Calculated properties

r2SCAN gives SrMgIn2 (Fm-3m) a formation energy per atom of -0.36 eV/atom. r2SCAN gives CaO4W (I41/a) a low-frequency dielectric constant of 10.3. Measurements on it find a static permittivity of 10 (ceramic, microwave frequency). HSE06 gives AuIr2Y3 (P4/mmm) a calculated E_g of 0.00 eV. PBEsol predicts that PSbSnSr2 (P21/m) has an electron effective mass m* of 0.17 mₑ. HSE06 predicts that CsNaMoCl6 (P312) (-1.2% biaxial strain in the (0001) plane) has a calculated E_g of 1.52 eV. PET-OMAD-S (machine-learned potential) predicts that chalcopyrite CuGaTe2 has a volume per atom of 26.9 Å^3/atom. PBEsol gives IrSbV (F-43m) (at 2.5 GPa) a density of states within about 0.2 eV of the Fermi energy of 0.743 states/eV per atom, an average band velocity magnitude at E_F of 2.122 10⁵ m/s, a near-E_F spin polarization of 97.44 % and a maximum spin magnetic moment on a single atom of 1.058 Bohr magnetons. r2SCAN gives NiP3Si2 (Imm2) (+1% uniaxial strain along [100]) a largest P–ligand distance in the first coordination shell of 2.275 Å and a mean transverse strain ε_trans of -0.246 %. HSE06 predicts that Al2Ga3N4P (R3m) (+1% biaxial strain in the (10-10) plane) has a calculated E_g of 0.00 eV. PET-OMAD-S (machine-learned potential) predicts that GaInO8V2 (C2/m) has a shear sound speed (polycrystalline) of 3.266 km s⁻¹ and a Debye temperature from elastic constants of 465.8 K. HSE06 gives LaScS2 (P4/mmm) a volume per atom of 21.9 Å^3/atom. LDA predicts that AsIn (I4/m) (remark: doubtful: it includes the strain energy of another functional's geometry) has a formation energy per atom of 0.08 eV/atom. As measured, AsIn (F-43m) has a formation enthalpy of -58.6 kJ/mol (298 K). PBEsol gives CaS3Sr2 (P-3m1) a volume per atom of 25.2 Å^3/atom. PBEsol predicts that TlCdSbCl6 (P312) has a hole effective mass m_h* harmonically averaged over directions of 1.719 mₑ, a Hill-averaged shear modulus G_H of 5.62 GPa, a Young's modulus (Voigt–Reuss–Hill average) of 15.20 GPa, an elastic constant C11 of 32.16 GPa and an elastic constant C12 of 20.34 GPa. GFN1-xTB (tight binding) gives SnGeSi6 (Pm) a lowest Γ-point phonon frequency excluding acoustic modes (imaginary reported as negative) of 40.00 1/cm. MACE-MPA-0 (machine-learned potential) gives Al3FeMn2 (P4/mmm) a formation energy per atom of -0.31 eV/atom.